| crystal | system | method | remark | result |
|---|---|---|---|---|
| rock salt-type GaN:In (16.7% of cations) | cell and ions relaxed to zero stress, single Ga$_{40}$In$_{8}$N$_{48}$ SQS cell | HSE06 on r²SCAN+rVV10 geometries | this method missed its lab check | calculated E$_{gap}$ (counting any defect levels) 1.9 eV |
| clean Si(001)-2×1 | band of the symmetric C-H stretch of CH3 bonded to Si (one mode per cell) at the reacting site after the step SiH3CH3(g) → SiH2CH3* + H* (at the two atoms of one dimer (bare Si and bare Ge)), 2.4 nm² cell | DFT (PBEsol) | not checked against measurements; the product may have lower forms | IR intensity per cell from the dynamic dipole normal to the surface 0.0 km/mol |
| process HF + Sn(OH)$_{3}$(OIn(OH)$_{2}$(H$_{2}$O)) → In(OH)$_{3}$(H$_{2}$O) + SnF(OH)$_{3}$ in the aqueous phase | pure water as a continuum only, non-dissociated solutes at 1 mol/L | ωB97M-V/SMD//B3LYP-D4 | checked against only a few measurements; the continuum hydrates HF too weakly | reaction Gibbs energy Δ$_{r}$G at 25 °C -26.0 kJ/mol; electronic reaction energy ΔE -1.2 kJ/mol |
| zincblende BP | Si$_{i}$, [defect] = 1×10²⁰ cm⁻³, q = +2, ignoring scattering from mobile carriers | PBEsol (partly with r²SCAN force constants) + T-matrix and Boltzmann transport | the same calculation in r2SCAN missed its lab check on dopants that give free carriers; from a small supercell, whose images affect the defect strongly; the force constants are rough | lattice contribution to the thermal conductivity at 200 K 326 W/(m·K); lattice contribution to the thermal conductivity at 400 K 145 W/(m·K); lattice contribution to the thermal conductivity at 600 K 101 W/(m·K) |